DFT results

Task: estimate the DFT-r2SCAN result for Cd substituting for Ag in Ag2ZnIn [I4/mmm] (1 in 16).
Answer: substitution energy 0.26 eV

Task: estimate the PET-OMat-S (machine-learned potential) result for Hg substituting for Au in KAuC2 [P4/mmm] (1 in 8).
Answer: substitution energy 0.89 eV

Task: estimate the PET-OMAD-S (machine-learned potential) result for Sn substituting for Si in Sc3SiTe2 [C2/m] (1 in 6).
Answer: substitution energy 0.37 eV

Task: estimate the MS0 result for Sb substituting for Sn in TaFe2Sn [Fm-3m] (1 in 8) (remark: not the ground state; doubtful: it includes the strain energy of another functional's geometry).
Answer: substitution energy -0.12 eV

Task: estimate the SevenNet-l3i5 (machine-learned potential) result for silicon substituting for indium in InAl₅As₃Sb₃ [P3m1] (substitution level 1/4).
Answer: substitution energy 0.72 eV

Q: What does DFT-r2SCAN give for arsenic substituting for selenium (next to 3 Li, 2 Mn and 1 Sc) in Li₂ScMnSe₄ [P2/m] (substitution level 1/16) (remark: doubtful: it includes the strain energy of another functional's geometry)?
A: The substitution energy is 1.73 eV.

Q: What does MACE-MPA-0 (machine-learned potential) give for gold substituting for cobalt in Fe₇Co [Pmmm] (substitution level 1/4)?
A: The substitution energy is 1.21 eV.

Q: What does DFT-HSE06 give for arsenic substituting for germanium in Ca₃ZnAl₃Ge₂ [P31m] (substitution level 1/6)?
A: The substitution energy is -0.78 eV.

Q: What does DFT-PBEsol give for beryllium substituting for aluminum in A15 triniobium aluminide [Pm3̄n] (substitution level 1/8)?
A: The substitution energy is 1.23 eV.

Q: What does DFT-PBEsol give for Ti substituting for In in Y2ScInN4 [R3m] (1 in 4)?
A: The substitution energy is -3.23 eV.

Task: estimate the DFT-PBEsol result for tin substituting for titanium (site 4 of 4) in HfZr₂Ti₅N₄ [Pmm2] (substitution level 1/15).
Answer: substitution energy 3.21 eV

Task: estimate the PET-OMat-S (machine-learned potential) result for niobium substituting for tantalum in Zr₃TaSi₂ [Fmm2] (substitution level 1/6).
Answer: substitution energy -0.08 eV

Task: estimate the DFT-r2SCAN result for titanium substituting for gallium in wurtzite gallium phosphide (substitution level 1/18).
Answer: substitution energy 0.44 eV

Task: estimate the r2SCAN+rVV10 result for Ni substituting for Nb in NbIr [P4/mmm] (1 in 16) (remark: doubtful).
Answer: substitution energy 0.47 eV

Q: What does DFT (LDA) give for tin substituting for indium in InAl₃N₂P₂ [Pm] (substitution level 1/4) (remark: doubtful: it includes the strain energy of another functional's geometry)?
A: The substitution energy is 0.91 eV.

Task: estimate the DFT (LDA) result for lead substituting for indium in MgInAlTe₄ [I4̄] (substitution level 1/5) (remark: doubtful: it includes the strain energy of another functional's geometry).
Answer: substitution energy 0.98 eV

Q: What does DFT-PBEsol give for niobium substituting for indium in h-yttrium indium oxide (substitution level 1/6)?
A: The substitution energy is -1.96 eV.

Task: estimate the DFT-PBEsol result for indium substituting for tantalum in Sr₂ZrTaO₆ [P1̄] (substitution level 1/4).
Answer: substitution energy 2.12 eV

Q: What does r2SCAN-L give for W substituting for Sc in Sc4Ir7Ge6 [Im-3m] (1 in 8) (remark: doubtful: it includes the strain energy of another functional's geometry)?
A: The substitution energy is 4.17 eV.

Q: What does r2SCAN+rVV10 give for P substituting for Te (site 2 of 2) in RbTe [P-62m] (1 in 18) (remark: doubtful: the cells may differ in a second way, such as a distortion that only some of them made, so their differences needn't come from the stated change)?
A: The substitution energy is 2.06 eV.

Q: What does DFT (LDA) give for indium substituting for magnesium in MgGa [Cmcm] (substitution level 1/12) (remark: doubtful: it includes the strain energy of another functional's geometry)?
A: The substitution energy is 0.44 eV.

Task: estimate the r2SCAN+SOC result for indium substituting for zinc in BaSr₂Zn [C2/m] (substitution level 1/8) (remark: doubtful: it includes the strain energy of another functional's geometry).
Answer: substitution energy -0.81 eV

Task: estimate the DFT-PBEsol result for Te substituting for In in In2S3 [R-3c] (1 in 16).
Answer: substitution energy 2.59 eV

Task: estimate the DFT-HSE06 result for bismuth substituting for platinum in platinum diselenide [R3̄m] (substitution level 1/8) (remark: doubtful: it includes the strain energy of another functional's geometry).
Answer: substitution energy 1.71 eV

Q: What does PET-OMat-S (machine-learned potential) give for platinum substituting for iridium in MgIrP [P2₁/c] (substitution level 1/8)?
A: The substitution energy is 0.04 eV.

Q: What does DFT-PBEsol give for iridium substituting for germanium in Ge₂N₂O [Cm] (substitution level 1/12) (remark: doubtful: it relaxed to a cell whose proportions differ from the given one's by over 8%)?
A: The substitution energy is 5.02 eV.

Task: estimate the GAM result for lead substituting for gallium (site 1 of 5) in In₃Ga₅Sb₈ [P3m1] (substitution level 1/15) (remark: doubtful).
Answer: substitution energy 0.75 eV

Task: estimate the r2SCAN+D3(BJ) result for bismuth substituting for platinum (site 2 of 2) in VPt₃Te₈ [P3̄m1] (substitution level 1/9).
Answer: substitution energy 1.80 eV

Task: estimate the DFT-r2SCAN result for gold substituting for copper (5-fold site) in La₂PdCu₃Zn₄ [P4̄m2] (substitution level 1/12).
Answer: substitution energy -1.06 eV

Task: estimate the r2SCAN+D3(BJ) result for scandium substituting for yttrium in YZr₄Ru₅ [P4/mmm] (substitution level 1/4).
Answer: substitution energy -0.53 eV

Task: estimate the r2SCAN+rVV10 result for silicon substituting for cobalt in C15 NbCo₂ [Fd3̄m] (substitution level 1/16).
Answer: substitution energy -2.26 eV

Q: What does DFT-PBEsol give for zinc substituting for palladium (site 4 of 5) in MnPd₁₄Cu [P4/mmm] (substitution level 1/28)?
A: The substitution energy is -1.15 eV.